Simulation summary

andalusite (Al2O5Si), gallium-for-silicon substitution, site fraction 1/4
functional: DD-RSH-CAM
calculated gap between filled and empty levels: 6.136 eV
net spin moment of the cell: 1 μB
largest spin moment on one atom: 0.724 μB

B3LiN6Sr4 in Im-3m, lanthanum-for-strontium substitution, site fraction 1/16
functional: r²SCAN
lattice constant a: 7.462 Å
mean distance from the doped site to its 6 nearest neighbours: 2.600 Å
change in volume per atom: 0.667 %

As4Cd2Ge in Pnma, copper-for-germanium substitution, site fraction 1/4
functional: PBEsol
calculated gap between filled and empty levels: 0.000 eV

GeMgO3Sn in Cm
functional: PBEsol
volume: 15.7 Å³/atom

Ir16O31Si in R3
functional: SG4
density of states within about 0.4 eV of the Fermi level: 0.591 states/eV per atom

Nb3W6Ta2Mo in Immm
functional: HISS
calculated band gap: 0.00 eV

As4O2SSe3 in Cm
functional: rev-vdW-DF2
energy of formation: -0.47 eV/atom

Ga4Rh5Ti in P4/mmm, (101)-oriented surface, film thickness 11.5 Å
functional: OFR2
work function: 4.21 eV

Ag4Se5Sn2 in R-3m, (10-11)-oriented surface, film thickness 3.6 Å
functional: HISS
density of states within about 0.2 eV of the Fermi level: 0.471 states/eV per atom

ordered In0.25Al0.75P in Pc
functional: HSE06
calculated widest gap near the Fermi level: 2.537 eV
calculated gap between filled and empty levels: 2.537 eV

ordered Cd0.4Hg0.2Zn0.4S in Cm, (010)-oriented surface, film thickness 6.0 Å
functional: r²SCAN
calculated smallest direct gap: 2.063 eV

HfTeSe4 in P2/m, sheet, 1 layer
functional: LDA
ionization energy: 5.88 eV